Formula  Symmetry  System  Theory  Seebeck coefficient at 600 K (doping 1e+18 per cm³) [μV/K]  Seebeck coefficient at 600 K (doping 1e+19 per cm³) [μV/K]  Seebeck coefficient at 600 K (doping 1e+20 per cm³) [μV/K]  Seebeck coefficient at 600 K (doping 1e+21 per cm³) [μV/K]
thorium triselenide  No. 11  electrons  HSE06 + SOC  -635  -437  -245  -90